an independent-particle absorption spectrum (r²SCAN, shifted to HSE06's gap) predicts that NdZnAsO (P4/nmm) (gap: HSE06, wavelength: 589, thickness: 500) (remark: 4f levels left out) has a calculated absorption onset relative to the band gap of 1.22 eV, a n(589 nm) of 3.26 and a Δn(589 nm) of 0.299. an independent-particle absorption spectrum (r²SCAN+U, shifted to HSE06's gap) gives LiNiVO₄ (P4₁22) (gap: HSE06, wavelength: 589, thickness: 500) a calculated absorption onset relative to the band gap of 0.10 eV, a n(589 nm) of 2.26 and a Δn(589 nm) of 0.004. an independent-particle absorption spectrum (r²SCAN+U, shifted to HSE06's gap) predicts that Ni₃MnO₄ (I4/mmm) (gap: HSE06, wavelength: 589, thickness: 500) has a calculated absorption onset relative to the band gap of 0.56 eV, a n(589 nm) of 2.26 and a Δn(589 nm) of 0.076. an independent-particle absorption spectrum (r²SCAN, shifted to HSE06's gap) gives K₄TiSiAs₄ (I222) (gap: HSE06, wavelength: 589, thickness: 500) a calculated absorption onset relative to the band gap of 0.41 eV, a n(589 nm) of 3.08 and a Δn(589 nm) of 1.386. an independent-particle absorption spectrum (r²SCAN, shifted to HSE06's gap) predicts that Li₈Ca₅MgSi₄N₁₂ (P2/m) (gap: HSE06, wavelength: 589, thickness: 500) has a calculated absorption onset relative to the band gap of 0.36 eV, a n(589 nm) of 2.12 and a Δn(589 nm) of 0.055. DFT (r2SCAN) gives Mg₇Be₈InS₁₆ (P1) (gap: own, wavelength: 589, thickness: 500) a calculated absorption onset relative to the band gap of 0.29 eV, a calculated Kane parameter E_p for the transition across the lowest direct bandgap of 0.04 eV, a n(589 nm) of 2.37 and a Δn(589 nm) of 0.426. an independent-particle absorption spectrum (r²SCAN, shifted to HSE06's gap) gives Ru₁₁TcO₄₇Br (P1) (gap: HSE06, wavelength: 589, thickness: 500) a calculated absorption onset relative to the band gap of 0.08 eV, a n(589 nm) of 2.47 and a Δn(589 nm) of 0.025. an independent-particle absorption spectrum (r²SCAN, shifted to HSE06's gap) predicts that K2TaNbO6 (P4mm) (gap: HSE06, wavelength: 589, thickness: 500) has a calculated absorption onset relative to the band gap of 0.88 eV, a n(589 nm) of 2.20 and a Δn(589 nm) of 0.085. Experiment gives KTa0.5Nb0.5O3 (alloy) a refractive index of 2.275 (film, at 488 nm). an independent-particle absorption spectrum (r²SCAN, shifted to HSE06's gap) gives K15Sc7Ir8O30 (C2/m) (gap: HSE06, wavelength: 589, thickness: 500) a calculated absorption onset relative to the band gap of 0.40 eV, a n(589 nm) of 2.12 and a Δn(589 nm) of 0.193. an independent-particle absorption spectrum (r²SCAN+rVV10, shifted to HSE06's gap) predicts that Rb₂VSe₃ (C2/m) (gap: HSE06, wavelength: 589, thickness: 500) has a calculated absorption onset relative to the band gap of 0.16 eV, a n(589 nm) of 2.29 and a Δn(589 nm) of 0.392. an independent-particle absorption spectrum (r²SCAN, shifted to HSE06's gap) predicts that LaMgBePN₄ (P1) (gap: HSE06, wavelength: 589, thickness: 500) has a calculated absorption onset relative to the band gap of 0.24 eV, a n(589 nm) of 2.31 and a Δn(589 nm) of 0.079. an independent-particle absorption spectrum (r²SCAN+rVV10, shifted to HSE06's gap) predicts that CaFe4(AsO4)2(SO4)4 (P-1) (gap: HSE06, wavelength: 589, thickness: 500) has a calculated absorption onset relative to the band gap of 0.04 eV, a n(589 nm) of 1.83 and a Δn(589 nm) of 0.064. an independent-particle absorption spectrum (r²SCAN, shifted to G0W0's gap) predicts that CsGa₄O(OH)₃F₈ (Cm) (gap: G0W0, wavelength: 589, thickness: 500) has a calculated absorption onset relative to the band gap of 0.54 eV, a n(589 nm) of 1.46 and a Δn(589 nm) of 0.016. an independent-particle absorption spectrum (r²SCAN+rVV10, shifted to HSE06's gap) gives AuRhS₂ (R3̄m) (gap: HSE06, wavelength: 589, thickness: 500) a calculated absorption onset relative to the band gap of 0.73 eV, a n(589 nm) of 3.86 and a Δn(589 nm) of 0.526. an independent-particle absorption spectrum (r²SCAN, shifted to HSE06's gap) gives RbMgSb (P4/nmm) (gap: HSE06, wavelength: 589, thickness: 500) a calculated absorption onset relative to the band gap of 0.33 eV, a n(589 nm) of 3.17 and a Δn(589 nm) of 0.204. r²SCAN+U predicts that Sr₇GdMn₈Se₈O₄₈ (P1) (gap: own, wavelength: 589, thickness: 500) has a calculated absorption onset relative to the band gap of 1.81 eV, a calculated Kane parameter E_p for the transition across the lowest direct bandgap of 0.00 eV, a n(589 nm) of 2.27 and a Δn(589 nm) of 0.253. an independent-particle absorption spectrum (r²SCAN+U, shifted to HSE06's gap) predicts that Li₁₅CuNi₄(PO₄)₈ (P1) (gap: HSE06, wavelength: 589, thickness: 500) has a calculated absorption onset relative to the band gap of 0.01 eV, a n(589 nm) of 1.62 and a Δn(589 nm) of 0.033.